Computed values

Measurements on GaAgTe2 (chalcopyrite, I-42d) find a band gap of 1.32 eV (300 K). According to HSE, GaAgTe2 [R3m] has a calculated energy band gap of 0.00 eV. According to GGA-PBEsol, Na on the Mo site in 2H-MoSe2 (1 in every 8 substituted) (remark: doubtful: the moment doesn't fit the electron count, so bands are partly filled on this k-mesh) has a total spin magnetic moment of the cell of 1.737 μ_B and a largest on-site spin moment of 0.470 μ_B. According to PET-OMAD-S (machine-learned potential), RbAgHgTe2 [C2/m] has a frequency of the lowest Γ-point optical mode (negative values denote imaginary frequencies) of 17.71 cm-1. According to GGA-PBEsol, the (100) face of Zr3B4 [Immm] (t_film = 8.0 Å) has a surface energy per unit area of 3.08 J m⁻². According to r2SCAN+SOC, Zr on the Ti site in TiSi2 [P3212] (1 in every 9 substituted) has an average DOS within approximately ±0.4 eV of the Fermi level of 0.387 states/eV per atom. At the GGA-PBEsol level, the (100) face of Ni2Co7Ir [C2/m] (t_film = 12.5 Å) shows a vacuum work function of 4.51 eV. According to HSE, the (100) face of CaRbCsCl4 [I4mm] (t_film = 8.0 Å) has an electron affinity χ of 1.21 eV. According to PET-OMat-S+D3(BJ) (machine-learned potential), a sheet of TiZr2S4Se2 [Cm] (1-layer slab) has an energy of cleavage of 0.44 J m⁻². At the r2SCAN+rVV10 level, Bi on the Se site in Mn2Sr2OSe2F2 [I4/mmm] (1 in every 8 substituted) (remark: doubtful: it includes the strain energy of another functional's geometry) shows a substitution energy of 3.22 eV. According to PBEsol+DMFT, the (110) face of ordered Ta2W0.5Mo0.5 [P4/mmm] (t_film = 4.5 Å) has a largest screened d-shell local moment in the paramagnetic phase of 0.110 μ_B, a largest unscreened (instantaneous) d-shell local moment of 1.742 μ_B and an effective mass enhancement of 1.013. According to HSE12s, the (110) face of Zn2IrY8 [C2/m] (t_film = 9.6 Å) has a calculated energy band gap of 0.00 eV. According to OFR2, NbGaO4 [P2/c] has an effective mass of electrons of 1.07 m_e. At the r²SCAN level, the (100) face of Ni3Ge [I4/mmm] (t_film = 7.2 Å) shows a vacuum work function of 4.82 eV. At the GGA-PBEsol level, the (010) face of CoNb2Si2 [C2/m] (t_film = 7.3 Å) shows a vacuum work function of 4.59 eV. At the MACE-MPA-0 (machine-learned potential) level, the (100) surface of NaFeF3 [Pnma] (11.3 Å film) shows a surface energy per unit area of 0.54 J m⁻². At the HSE level, Pb on the Sn site in SnZnAg2S4 [I-4] (1 in every 4 substituted) (remark: doubtful: it includes the strain energy of another functional's geometry) shows a substitution energy of 1.19 eV. According to HSE, the (100) face of Al2In3AsSb4 [C2] (t_film = 19.8 Å) has a calculated direct band gap of 1.304 eV. At the HISS level, a sheet of Sn4GeS4Se6 [Cm] (2 layers) shows a calculated direct band gap of 1.479 eV and a directionally averaged hole effective mass (harmonic mean) of 0.358 m_e. According to HSE, Po on the Te site in a sheet of Ti2TeSe6 (1 in every 5 substituted) has an electron affinity χ of 4.94 eV. At the rVV10 level, As on the N site in CuH6N2Br [C2/c] (1 in every 12 substituted) shows a length of lattice vector a of 7.021 Å, a lattice constant b of 12.72 Å, a c-axis lattice parameter of 5.728 Å, an avg. dopant–NN distance (3 neighbors) of 1.525 Å and a ΔV_atom/V_atom of 3.330 %. According to optPBE-vdW, CuUGe [P-6m2] has a calculated energy band gap of 0.00 eV. According to GGA-PBEsol, a neutral Au vacancy (next to 8 Au and 4 V) in AgAu6V [P4/mmm] (32-atom host supercell) has an average DOS within approximately ±0.4 eV of the Fermi level of 0.728 states/eV per atom, a total spin magnetic moment of the cell of 0.000 μ_B and a largest on-site spin moment of 2.411 μ_B. At the GGA-PBEsol level, Sb on the Sn site (site 1 of 4) in Sn4GeS4Se [Cm] (1 in every 12 substituted) shows a length of lattice vector a of 6.930 Å, a lattice constant b of 3.952 Å, a c-axis lattice parameter of 17.02 Å, an avg. dopant–NN distance (6 neighbors) of 2.853 Å and a ΔV_atom/V_atom of -0.824 %. According to r²SCAN, Ga on the Zn site (site 5 of 5) in Zn5CdSe4Te2 [Cm] (1 in every 15 substituted) has a length of lattice vector a of 15.49 Å, a lattice constant b of 4.181 Å, a c-axis lattice parameter of 9.944 Å, an avg. dopant–NN distance (4 neighbors) of 2.591 Å and a ΔV_atom/V_atom of 1.040 %.